DFT results

C8H7F3O6PbS (P-1)
functional: r2SCAN+rVV10 shifted to the HSE06 gap
onset of direct absorption at 1 per μm: 3.37 eV
calculated onset above band gap: 0.10 eV
onset of direct absorption at 10 per μm: 3.61 eV
direct absorption at 589 nm: 0.00 per μm
efficiency of an ideal solar cell 0.5 μm thick by direct absorption: 1.8 %

KCOF3 (P21/c)
functional: r2SCAN shifted to the HSE06 gap
onset of direct absorption at 1 per μm: 8.74 eV
calculated onset above band gap: 0.11 eV
onset of direct absorption at 10 per μm: 10.59 eV
direct absorption at 589 nm: 0.00 per μm
efficiency of an ideal solar cell 0.5 μm thick by direct absorption: 0.0 %

orthorhombic NdFeO3
functional: r2SCAN+U shifted to the HSE06 gap
remark: 4f levels left out
onset of direct absorption at 1 per μm: 3.76 eV
calculated onset above band gap: 0.12 eV
onset of direct absorption at 10 per μm: 3.97 eV
direct absorption at 589 nm: 0.00 per μm
efficiency of an ideal solar cell 0.5 μm thick by direct absorption: 0.4 %

ZnSO4 (Cmcm, orthorhombic)
functional: r2SCAN shifted to the HSE06 gap
onset of direct absorption at 1 per μm: 7.48 eV
calculated onset above band gap: 1.59 eV
onset of direct absorption at 10 per μm: 8.07 eV
direct absorption at 589 nm: 0.00 per μm
efficiency of an ideal solar cell 0.5 μm thick by direct absorption: 0.0 %

GdGaO3 (Pnma)
functional: r2SCAN shifted to the HSE06 gap
onset of direct absorption at 1 per μm: 5.76 eV
calculated onset above band gap: 0.05 eV
onset of direct absorption at 10 per μm: 6.11 eV
direct absorption at 589 nm: 0.00 per μm
efficiency of an ideal solar cell 0.5 μm thick by direct absorption: 0.0 %

Ba3Ho4O9 (R32)
functional: r2SCAN shifted to the HSE06 gap
remark: 4f levels left out
onset of direct absorption at 1 per μm: 4.89 eV
calculated onset above band gap: 0.15 eV
onset of direct absorption at 10 per μm: 5.14 eV
direct absorption at 589 nm: 0.00 per μm
efficiency of an ideal solar cell 0.5 μm thick by direct absorption: 0.0 %

Sc2O2S (Fddd, orthorhombic)
functional: r2SCAN shifted to the HSE06 gap
onset of direct absorption at 1 per μm: 4.17 eV
calculated onset above band gap: 0.44 eV
onset of direct absorption at 10 per μm: 4.35 eV
direct absorption at 589 nm: 0.00 per μm
efficiency of an ideal solar cell 0.5 μm thick by direct absorption: 0.0 %

PbDyAgCl6 (P-31c, trigonal)
functional: r2SCAN+rVV10 shifted to the HSE06 gap
remark: 4f levels left out
onset of direct absorption at 1 per μm: 4.52 eV
calculated onset above band gap: 0.13 eV
onset of direct absorption at 10 per μm: 4.62 eV
direct absorption at 589 nm: 0.00 per μm
efficiency of an ideal solar cell 0.5 μm thick by direct absorption: 0.0 %

Yb2TeO6 (P321)
functional: r2SCAN shifted to the HSE06 gap
onset of direct absorption at 1 per μm: 4.66 eV
calculated onset above band gap: 0.07 eV
onset of direct absorption at 10 per μm: 4.69 eV
direct absorption at 589 nm: 0.00 per μm
efficiency of an ideal solar cell 0.5 μm thick by direct absorption: 0.0 %

C13H15IO4 (P1)
functional: r2SCAN+rVV10 shifted to the HSE06 gap
onset of direct absorption at 1 per μm: 5.17 eV
calculated onset above band gap: 0.40 eV
onset of direct absorption at 10 per μm: 5.52 eV
direct absorption at 589 nm: 0.00 per μm
efficiency of an ideal solar cell 0.5 μm thick by direct absorption: 0.0 %

Ba2SrI6 (P-62m, hexagonal)
functional: r2SCAN+rVV10 shifted to the HSE06 gap
onset of direct absorption at 1 per μm: 4.52 eV
calculated onset above band gap: 0.82 eV
onset of direct absorption at 10 per μm: 5.15 eV
direct absorption at 589 nm: 0.00 per μm
efficiency of an ideal solar cell 0.5 μm thick by direct absorption: 0.1 %

CaBiTaO5 (Pbca, orthorhombic)
functional: r2SCAN shifted to the HSE06 gap + spin-orbit coupling
onset of direct absorption at 1 per μm: 4.18 eV
calculated onset above band gap: 0.15 eV
onset of direct absorption at 10 per μm: 4.59 eV
direct absorption at 589 nm: 0.00 per μm
efficiency of an ideal solar cell 0.5 μm thick by direct absorption: 0.0 %

(H3O)BePO4 (Pna21)
functional: r2SCAN shifted to the HSE06 gap
onset of direct absorption at 1 per μm: 8.73 eV
calculated onset above band gap: 1.22 eV
onset of direct absorption at 10 per μm: 9.46 eV
direct absorption at 589 nm: 0.00 per μm
efficiency of an ideal solar cell 0.5 μm thick by direct absorption: 0.0 %

C4H20MnN2O10S2 (P-1, triclinic)
functional: r2SCAN+U+rVV10 shifted to the HSE06 gap
onset of direct absorption at 1 per μm: 6.17 eV
calculated onset above band gap: 0.24 eV
onset of direct absorption at 10 per μm: 6.83 eV
direct absorption at 589 nm: 0.00 per μm
efficiency of an ideal solar cell 0.5 μm thick by direct absorption: 0.0 %

Fr3ICl2 (P-3m1)
functional: r2SCAN shifted to the HSE06 gap + spin-orbit coupling
onset of direct absorption at 1 per μm: 4.46 eV
calculated onset above band gap: 0.22 eV
onset of direct absorption at 10 per μm: 5.64 eV
direct absorption at 589 nm: 0.00 per μm
efficiency of an ideal solar cell 0.5 μm thick by direct absorption: 0.0 %

Be2InO2(PO4) (C2/c, monoclinic)
functional: r2SCAN shifted to the HSE06 gap
onset of direct absorption at 1 per μm: 5.77 eV
calculated onset above band gap: 0.60 eV
onset of direct absorption at 10 per μm: 6.47 eV
direct absorption at 589 nm: 0.00 per μm
efficiency of an ideal solar cell 0.5 μm thick by direct absorption: 0.0 %